Computed values

Q: What does optB88-vdW//rev-vdW-DF2 give for RhF₃ [R3̄c] (remark: not checked against measurements)?
A: The harmonic free energy of formation at 200 °C (from solid Rh and F2 gas at 1 bar) is -1.375 eV/atom, the harmonic free energy of formation at 300 °C (from solid Rh and F2 gas at 1 bar) is -1.311 eV/atom and the harmonic free energy of formation at 400 °C (from solid Rh and F2 gas at 1 bar) is -1.249 eV/atom.

Q: What does rev-vdW-DF2 give for VCl₃ [R3̄] (remark: not checked against measurements; has imaginary modes; open d shells are described poorly without a U)?
A: The harmonic free energy of formation at 200 °C (from solid V and Cl2 gas at 1 bar) is -1.115 eV/atom, the harmonic free energy of formation at 300 °C (from solid V and Cl2 gas at 1 bar) is -1.056 eV/atom and the harmonic free energy of formation at 400 °C (from solid V and Cl2 gas at 1 bar) is -0.998 eV/atom.

Q: What does optB88-vdW//rev-vdW-DF2 give for B₆C [Cmcm] (remark: not checked against measurements)?
A: The harmonic free energy of formation at 200 °C is -0.064 eV/atom, the harmonic free energy of formation at 300 °C is -0.064 eV/atom and the harmonic free energy of formation at 400 °C is -0.065 eV/atom.

Task: estimate the optB88-vdW//rev-vdW-DF2 result for MgZn2-type Al₂Hf (remark: not checked against measurements).
Answer: harmonic free energy of formation at 200 °C -0.402 eV/atom, harmonic free energy of formation at 300 °C -0.396 eV/atom and harmonic free energy of formation at 400 °C -0.390 eV/atom

Q: What does rev-vdW-DF2 give for Magnéli phase V₅O₉ (remark: not checked against measurements; open d shells are described poorly without a U)?
A: The harmonic free energy of formation at 200 °C (from solid V and O2 gas at 1 bar) is -2.208 eV/atom, the harmonic free energy of formation at 300 °C (from solid V and O2 gas at 1 bar) is -2.147 eV/atom and the harmonic free energy of formation at 400 °C (from solid V and O2 gas at 1 bar) is -2.087 eV/atom.

Q: What does r2SCAN+rVV10//rev-vdW-DF2 give for Hf7P4 [C2/m] (remark: not checked against measurements)?
A: The harmonic free energy of formation at 200 °C (from solid Hf and black phosphorus) is -1.168 eV/atom, the harmonic free energy of formation at 300 °C (from solid Hf and black phosphorus) is -1.163 eV/atom and the harmonic free energy of formation at 400 °C (from solid Hf and black phosphorus) is -1.158 eV/atom.

Task: estimate the optB88-vdW//rev-vdW-DF2 result for Hf₃P [P4₂/n] (remark: not checked against measurements).
Answer: harmonic free energy of formation at 200 °C (from solid Hf and black phosphorus) -0.760 eV/atom, harmonic free energy of formation at 300 °C (from solid Hf and black phosphorus) -0.757 eV/atom and harmonic free energy of formation at 400 °C (from solid Hf and black phosphorus) -0.753 eV/atom

Q: What does optB88-vdW//rev-vdW-DF2 give for α-V₂O₅ [Pmmn] (remark: not checked against measurements; has imaginary modes)?
A: The harmonic free energy of formation at 200 °C (from solid V and O2 gas at 1 bar) is -2.155 eV/atom, the harmonic free energy of formation at 300 °C (from solid V and O2 gas at 1 bar) is -2.091 eV/atom and the harmonic free energy of formation at 400 °C (from solid V and O2 gas at 1 bar) is -2.028 eV/atom.

Task: estimate the r2SCAN+rVV10//rev-vdW-DF2 result for Al₄Zr₅ [P6₃/mcm] (remark: not checked against measurements).
Answer: harmonic free energy of formation at 200 °C -0.449 eV/atom, harmonic free energy of formation at 300 °C -0.445 eV/atom and harmonic free energy of formation at 400 °C -0.442 eV/atom

Task: estimate the RPBE//rev-vdW-DF2 result for Magnéli phase V₄O₇ (remark: not checked against measurements; open d shells are described poorly without a U).
Answer: harmonic free energy of formation at 200 °C (from solid V and O2 gas at 1 bar) -1.869 eV/atom, harmonic free energy of formation at 300 °C (from solid V and O2 gas at 1 bar) -1.809 eV/atom and harmonic free energy of formation at 400 °C (from solid V and O2 gas at 1 bar) -1.749 eV/atom

Q: What does optB88-vdW//rev-vdW-DF2 give for sigma-phase AlNb₂ (remark: not checked against measurements)?
A: The harmonic free energy of formation at 200 °C is -0.253 eV/atom, the harmonic free energy of formation at 300 °C is -0.248 eV/atom and the harmonic free energy of formation at 400 °C is -0.242 eV/atom.

Task: estimate the r2SCAN+rVV10//rev-vdW-DF2 result for delta-Ni₂Si (remark: not checked against measurements).
Answer: harmonic free energy of formation at 200 °C -0.546 eV/atom, harmonic free energy of formation at 300 °C -0.548 eV/atom and harmonic free energy of formation at 400 °C -0.549 eV/atom